DFT results

With r2SCAN, we obtain for Mo on Ir's site at the intrinsic stacking fault on (111) in Ir (space group Fm-3m) (remark: this method missed its lab check) a change in fault energy per 1% of sites, estimated for a dilute random solid solution of -22.4 mJ/m². With r2SCAN (VASP), we obtain for Se_Ru at the (111) intrinsic stacking fault in cubic ruthenium metal (Ru) (space group Fm-3m, #225) (remark: this method missed its lab check; the reference site may not be converged) a change in fault energy per 1% of sites, estimated for a dilute random solid solution of 40.2 mJ/m². With r2SCAN, we obtain for Cr substituting for Ag at the (111) coherent twin boundary in cubic elemental silver (Ag) (space group Fm-3m, #225) (remark: this method missed its lab check) a change in fault energy per 1% of sites, estimated for a dilute random solid solution of 0.2 mJ/m². Calculations on Sc solute atom at an Zr lattice site near the I2 SF on (0001) of hexagonal zirconium (Zr) (space group P63/mmc, #194) with r2SCAN (remark: this method missed its lab check) yield a change in fault energy per 1% of sites, estimated for a dilute random solid solution of 4.1 mJ/m². Calculations on Ni on Rh's site at the intrinsic stacking fault on (111) in Rh (space group Fm-3m) with r2SCAN (remark: this method missed its lab check) yield a change in fault energy per 1% of sites, estimated for a dilute random solid solution of -4.7 mJ/m². With r2SCAN, we obtain for Li_Pt at the (111) intrinsic stacking fault in cubic platinum (Pt) (space group Fm-3m, #225) (remark: this method missed its lab check) a change in fault energy per 1% of sites, estimated for a dilute random solid solution of -4.8 mJ/m². Calculations on Ga_Al at the (111) intrinsic stacking fault in cubic aluminium (Al) (space group Fm-3m, #225) with r2SCAN (VASP) (remark: this method missed its lab check) yield a change in fault energy per 1% of sites, estimated for a dilute random solid solution of -1.5 mJ/m².